First-principles data

Compound, Symmetry, System, Functional, Surface energy [J/m²]
ZrSb12O20, I23, (211) surface, r²SCAN, 0.20